DFT results

Crystal; Method; Remark; Thermochemical threshold energy at 0 K [eV]
gas-phase dissociative electron attachment e⁻ + ReMe3 → ReMe2 + CH3⁻; r²SCAN-D4//ωB97X-D3(BJ); not checked against measurements; 2.92